{"compound": "SH/H-terminated Ge(100)-(2×1) (one of each per dimer, all SH on the same side of the dimer row)", "system": "band of the torsion of SH bonded to Ge (one mode per cell), A_cell = 1.3 nm²", "method": "rev-vdW-DF2", "remark": "not checked against measurements", "infrared intensity (per cell, field normal to the surface) [km/mol]": 0.0}
{"compound": "amorphous In-Ga-O with In:Ga = 2:1", "system": "O atom (bonded to 3 In; 3.31 Å from the defect) at an O vacancy (charge +2; the missing O was bonded to 1 In and 2 Ga; nearest metals Ga at 2.6 Å, In at 2.7 Å, In at 2.9 Å, Ga at 2.9 Å and Ga at 3.5 Å)", "method": "DFT-r2SCAN", "remark": "not checked against measurements; a learned potential made the glass; includes a lasting rearrangement of the glass; without the cell's charged background, about 0.2 eV higher per unit of positive charge; with the core hole its sign may differ", "initial-state O 1s binding-energy shift (relative to its element's mean in the defect-free film) [eV]": 0.05, "initial-state O 1s binding-energy shift (relative to the same atom without the defect) [eV]": -0.15}
{"compound": "single interstitial Rh atom in a-Zr2Al2O7", "system": "mean of per-cell minimum-energy sites", "method": "PBEsol on r2SCAN geometries", "remark": "not checked against measurements; a learned potential made the glass", "transition level above valence band (+3/+1) [eV]": 1.23, "transition level above valence band (+1/-1) [eV]": 2.64}
{"compound": "SiF4 on Si0.5Ge0.5(100) where every dimer has OH on its Si atom and H on its Ge atom, these alternating sides along the row", "system": "molecularly adsorbed at 0.82 per nm²", "method": "r2SCAN+rVV10", "remark": "one random arrangement of the alloy", "net Bader charge on the adsorbate [e]": -0.06, "vacuum level shift on adsorption [eV]": 0.13}